Cu6Zn3Sn3Se4S8 (Cm)
functional: DD-RSH-CAM with spin-orbit coupling
computed DD-RSH-CAM minimum direct gap minus fundamental gap: 0.00 eV